Ca2Pt3ZnAl4 [P-4m2]; DFT (r2SCAN); quadrupole coupling size (Zn): 1.04 MHz; highest NQR line (Zn): 0.313 MHz
orthorhombic Y3Pt3Si2 [Pnma, No. 62]; DFT (r2SCAN); volume: 19.8 Å³ per atom
rhombohedral Li3Al2 [R-3m, No. 166]; DFT (r2SCAN); shear modulus: 37.3 GPa; Young's modulus: 85.1 GPa; Poisson ratio: 0.14; density: 1.53 g/cm³; hydrostatic bulk modulus: 38.9 GPa; universal anisotropy index: 1.9
orthorhombic YCoGe3 [Cmmm, No. 65]; DFT (r2SCAN); elastic constant (C11): 188 GPa; elastic constant (C12): 83.5 GPa; elastic constant (C13): 47.1 GPa; elastic constant (C22): 240 GPa; elastic constant (C23): 66.4 GPa; elastic constant (C33): 183 GPa
orthorhombic BaAg3Al5 [Cmcm, No. 63]; DFT (r2SCAN); unscreened plasma energy of free electrons: 3.98 eV; least unscreened plasma energy over polarisations: 3.20 eV; lowest plasmon: 11.34 eV; plasmonic quality −ε1/ε2 at 633 nm: 0.07; sunlight absorbed by an opaque piece: 36 %; daylight through a 10 nm film: 18 %
cubic MgRu2Sb [Fm-3m, No. 225]; DFT (r2SCAN); volume: 15.3 Å³ per atom
orthorhombic SrYAg2 [Amm2, No. 38]; DFT (r2SCAN); volume: 27.5 Å³ per atom
Ba2Pt3AgIn4 [P-4m2]; DFT (r2SCAN); volume: 25.0 Å³ per atom